Computed values

At the DFT (PBEsol) level, the band of the Si-Si stretch of SiH3 bonded to Si (mixed with the motion of the slab's own bonds; one mode per cell) at the reacting site after the step SiH4(g) → SiH3* + H* (at the two atoms of one dimer (bare Si and bare Si)) on clean Si(001)-(2×1) surface (2.4 nm² cell) (remark: the product may have lower forms) shows an average bond length for the stretching mode of 2.351 Å.

According to DFT (PBEsol), the band of the Si-O stretch of OH bonded to Si (mixed with the motion of the slab's own bonds; the lower in wavenumber of 2 such; one mode per cell) at the reacting site after the step O-H* + SiMe3(NMe2) → O-SiMe2(NMe2)* + CH4 on amorphous SiO$_2$ with 4.1 OH/nm² (1.5 nm² cell) (remark: one small patch, and a learned potential made the glass; the product may have lower forms) has an average bond length for the stretching mode of 1.634 Å.